First-principles data

Formula; Space group; System; Theory; Remark; Result; experimental value
Fe3 Pt1; No. 225; -; r2SCAN; -; "largest site-resolved magnetic moment 3.15 Bohr magnetons; spontaneous magnetization 2.11 T; magnitude of the spin polarization at the Fermi level 53 %; energy advantage of parallel spin alignment over the best alternative arrangement 191 meV per magnetic atom"; Fe3 Pt1 (Cu3Au type, Pm-3m): ordered moment = 2.7 μB (for Fe, 4.2 K, atomically ordered), saturation moment per atom = 2.24 μB (0 K, ordered state)
Ag2 Cd1 S1 Se3 Si1; No. 8; point defect As_Se; the study of a defect (r²SCAN+rVV10, along one configuration coordinate); -; "defect Huang-Rhys factor S 6.6; width of the acceptor-related luminescence band at room temperature 0.24 eV"; -
(110)-oriented Al1 Na1 Te2 surface; No. 140; atoms: as cut; r²SCAN+rVV10; -; "semilocal IP 2.92 eV; electron affinity χ from a semilocal functional 1.18 eV"; -
Ag1 Ga1 S3 Zn1; No. 122; -; r²SCAN+rVV10; -; cell volume per atom 21 Å^3/atom; -
Na5 O5 Sb1; No. 12; -; r2SCAN; -; "density ρ 3.71 g/cm3; E_compound − E_competing phases 9 meV atom⁻¹; cohesion energy 3.71 eV per atom"; -
Bi4WSi5O18; Pm; -; r2SCAN; -; heat of formation -2.3 eV per atom; -
TaRhSn; F-43m; (211) surface; r2SCAN; may be polar; surface energy per unit area 2.2 J m-2; -
Mo1 O3 Sr1; No. 12; -; r²SCAN+U; -; heat of formation -2.6 eV per atom; Mo1 O3 Sr1 (Pm-3m): formation enthalpy = -306 kcal/mol, or -2.65 eV/atom (298 K)